Simulation summary

Al2 Ga1 In3 N6 (Cm, monoclinic) was studied in PBEsol+D3(BJ) (remark: doubtful: it includes the strain energy of another functional's geometry), where its energy per atom referenced to the Pm-ordered phase with 50% unlike pairs equals 1.235 meV atom⁻¹.